Calculated properties

WMoS2Se2 (space group Cm); PBE+D3(BJ); lattice constant a: 12.55 angstrom; lattice parameter b: 3.217 angstrom; c-axis lattice parameter: 11.13 angstrom; theoretical density: 7.498 g/cm³; average nearest-neighbor distance ⟨d_NN⟩: 2.443 angstrom; angle β between the conventional lattice vectors a and c: 98.66 °
InGa3O6 (space group R3, rhombohedral), magnesium atom occupying a gallium lattice site (Mg_Ga) (site 1 of 3), site fraction 1/12; PBEsol; lattice constant a: 5.140 angstrom; c-axis lattice parameter: 13.76 angstrom; average of the 6 shortest interatomic distances from the doping site: 2.094 angstrom; relative change in volume per atom: 0.647 %
Mg4ZnO5 (space group R-3m, rhombohedral), indium atom occupying a zinc lattice site (In_Zn), site fraction 1/4; PBE; lattice constant a: 3.046 angstrom; c-axis lattice parameter: 37.45 angstrom; average of the 6 shortest interatomic distances from the doping site: 2.251 angstrom; relative change in volume per atom: 3.068 %
MoNiSi (space group F-43m, cubic), copper atom occupying a nickel lattice site (Cu_Ni), site fraction 1/8; PBE; lattice constant a: 5.614 angstrom; average of the 8 shortest interatomic distances from the doping site: 2.462 angstrom; relative change in volume per atom: 0.512 %
CdI2-type cobalt(IV) oxide, nitrogen atom occupying an oxygen lattice site (N_O), site fraction 1/18; r²SCAN+D3(BJ); lattice constant a: 2.791 angstrom; c-axis lattice parameter: 4.223 angstrom; average of the 3 shortest interatomic distances from the doping site: 1.772 angstrom; relative change in volume per atom: -0.629 %
Ga4AlPAs4 (space group Cm), Sn substituting for As (site 3 of 4), 1 in 12; PBE; lattice constant a: 7.006 angstrom; lattice parameter b: 4.050 angstrom; c-axis lattice parameter: 16.72 angstrom; average of the 4 shortest interatomic distances from the doping site: 2.594 angstrom; relative change in volume per atom: 1.683 %
LiTi3S6 (space group P-3m1, trigonal), selenium atom occupying a sulfur lattice site (Se_S) (site 2 of 3), site fraction 1/18; PBE+D3(BJ); lattice constant a: 3.369 angstrom; c-axis lattice parameter: 17.23 angstrom; average of the 3 shortest interatomic distances from the doping site: 2.542 angstrom; relative change in volume per atom: 0.838 %
ScSi2TaO8 (space group I-4m2, tetragonal), indium atom occupying a silicon lattice site (In_Si) (site 1 of 2), site fraction 1/6; r²SCAN; lattice constant a: 6.510 angstrom; c-axis lattice parameter: 6.213 angstrom; average of the 4 shortest interatomic distances from the doping site: 1.956 angstrom; relative change in volume per atom: 5.533 %
Al2SeS (space group R3m, rhombohedral), germanium atom occupying an aluminum lattice site (Ge_Al) (next to 1 Al and 3 Se), site fraction 1/14; PBE+D3(BJ); lattice constant a: 3.617 angstrom; c-axis lattice parameter: 23.91 angstrom; average of the 4 shortest interatomic distances from the doping site: 2.464 angstrom; relative change in volume per atom: -1.344 %
MoVS4 (space group P-3m1, trigonal), aluminum atom occupying a vanadium lattice site (Al_V), dopant: Al, 25%; PBE+D3(BJ); lattice constant a: 3.157 angstrom; c-axis lattice parameter: 23.73 angstrom; average of the 6 shortest interatomic distances from the doping site: 2.357 angstrom; relative change in volume per atom: 1.287 %
TaSiC2 (space group P6_3mc, hexagonal), nitrogen atom occupying a carbon lattice site (N_C) (next to 4 Ta), site fraction 1/24; PBE; lattice constant a: 3.227 angstrom; c-axis lattice parameter: 21.91 angstrom; average of the 4 shortest interatomic distances from the doping site: 2.039 angstrom; relative change in volume per atom: -0.337 %
Nb2CN (space group Pm, monoclinic), tungsten atom occupying a niobium lattice site (W_Nb) (site 5 of 8), site fraction 1/16; r²SCAN (remark: doubtful: the cells may differ in a second way, such as a distortion that only some of them made, so their differences needn't come from the stated change); lattice constant a: 6.311 angstrom; lattice parameter b: 3.135 angstrom; c-axis lattice parameter: 8.898 angstrom; average of the 6 shortest interatomic distances from the doping site: 2.217 angstrom
GaAl3PSbAs2 (space group Amm2, orthorhombic); PBE; lattice constant a: 4.100 angstrom; lattice parameter b: 8.216 angstrom; c-axis lattice parameter: 11.58 angstrom
Sc3InN4 (space group P2/c, monoclinic), aluminum atom occupying an indium lattice site (Al_In), site fraction 1/4; r²SCAN; lattice constant a: 5.519 angstrom; lattice parameter b: 6.393 angstrom; c-axis lattice parameter: 5.541 angstrom; average of the 6 shortest interatomic distances from the doping site: 2.194 angstrom; relative change in volume per atom: -2.121 %
MgSnSTe (space group R3m, rhombohedral), selenium atom occupying a sulfur lattice site (Se_S), site fraction 1/13; LDA; lattice constant a: 4.066 angstrom; c-axis lattice parameter: 20.23 angstrom; average of the 3 shortest interatomic distances from the doping site: 2.724 angstrom; relative change in volume per atom: 0.466 %
ZrTa2C3 (space group P-3m1, trigonal); PBEsol; lattice constant a: 3.191 angstrom; c-axis lattice parameter: 7.817 angstrom
In4AsPO10 (space group P1, triclinic); PBE; lattice constant a: 5.365 angstrom; lattice parameter b: 6.523 angstrom; c-axis lattice parameter: 7.037 angstrom
Ag2CuSn (space group Pmn2_1, orthorhombic); PBEsol; lattice constant a: 4.602 angstrom; lattice parameter b: 4.994 angstrom; c-axis lattice parameter: 5.841 angstrom
RbFe2As2 (space group I4/mmm), K substituting for Rb, 1 in 5; PBEsol; lattice constant a: 3.693 angstrom; c-axis lattice parameter: 14.40 angstrom; average of the 20 shortest interatomic distances from the doping site: 3.725 angstrom; relative change in volume per atom: -0.815 %
MoZn7 (space group Fm-3m, cubic); PBEsol; lattice constant a: 7.653 angstrom
FeCoPtNi (space group Pmmm, orthorhombic), aluminum atom occupying a nickel lattice site (Al_Ni), dopant: Al, 12.5%; PBEsol; lattice constant a: 3.595 angstrom; lattice parameter b: 3.587 angstrom; c-axis lattice parameter: 3.723 angstrom; average of the 12 shortest interatomic distances from the doping site: 2.605 angstrom; relative change in volume per atom: 0.754 %
WZ indium monophosphide, cadmium atom occupying an indium lattice site (Cd_In), site fraction 1/18; r²SCAN; lattice constant a: 4.166 angstrom; c-axis lattice parameter: 6.845 angstrom; average of the 4 shortest interatomic distances from the doping site: 2.559 angstrom; relative change in volume per atom: -0.157 %
InGaS2 (space group P-6m2, hexagonal); PBE+D3(BJ); lattice constant a: 3.727 angstrom; c-axis lattice parameter: 15.84 angstrom
NbWCN (space group P3m1, trigonal); PBE; lattice constant a: 2.962 angstrom; c-axis lattice parameter: 5.575 angstrom
InGa2AlAs4 (space group Pm), Se substituting for As (next to 1 Al, 1 Ga and 2 In), 6.25% Se; PBEsol; lattice constant a: 7.102 angstrom; lattice parameter b: 4.086 angstrom; c-axis lattice parameter: 7.100 angstrom; average of the 4 shortest interatomic distances from the doping site: 2.609 angstrom; relative change in volume per atom: 1.066 %
GeSi3O8 (space group Immm, orthorhombic), gallium atom occupying a germanium lattice site (Ga_Ge), site fraction 1/4; PBEsol; lattice constant a: 5.474 angstrom; lattice parameter b: 5.987 angstrom; c-axis lattice parameter: 6.063 angstrom; average of the 6 shortest interatomic distances from the doping site: 1.917 angstrom; relative change in volume per atom: 0.525 %
SrZrB4C4 (space group P4/m, tetragonal), yttrium atom occupying a strontium lattice site (Y_Sr), site fraction 1/4; PBEsol; lattice constant a: 5.336 angstrom; c-axis lattice parameter: 3.457 angstrom; average of the 16 shortest interatomic distances from the doping site: 2.648 angstrom; relative change in volume per atom: -1.498 %
rock-salt CsCl (space group Fm-3m); PBE; lattice constant a: 7.061 angstrom; theoretical density: 3.177 g/cm³; average nearest-neighbor distance ⟨d_NN⟩: 3.530 angstrom; min. internuclear distance: 3.530 angstrom; vs measured: a = 7.02 Å (halite type, high-temperature phase), density = 3.23 g/cm³ (halite type, high-temperature phase)
Pd2Ni2SiGe3 (space group Pm, monoclinic), +3% biaxial strain in the (001) plane, indexed on the ordered cell; PBEsol; lattice constant a: 5.649 angstrom; lattice parameter b: 3.590 angstrom; c-axis lattice parameter: 5.747 angstrom
Si2N2O (space group Cmc21), S substituting for N, 1 in 12; PBEsol; lattice constant a: 9.152 angstrom; lattice parameter b: 5.495 angstrom; c-axis lattice parameter: 4.899 angstrom; average of the 3 shortest interatomic distances from the doping site: 2.229 angstrom; relative change in volume per atom: 2.577 %
α-Ti (space group P63/mmc); PBEsol; lattice constant a: 2.901 angstrom; c-axis lattice parameter: 4.589 angstrom; theoretical density: 4.755 g/cm³; average nearest-neighbor distance ⟨d_NN⟩: 2.841 angstrom; min. internuclear distance: 2.841 angstrom; vs measured: a = 2.95, c = 4.683 Å (α, hcp, commercially pure), density = 4540 kg/m³ (at STP)
Al3GaN4 (space group P3m1, trigonal), silicon atom occupying a gallium lattice site (Si_Ga) (site 1 of 2), dopant: Si, 25%; PBE; lattice constant a: 3.150 angstrom; c-axis lattice parameter: 20.23 angstrom; average of the 4 shortest interatomic distances from the doping site: 1.866 angstrom; relative change in volume per atom: -0.419 %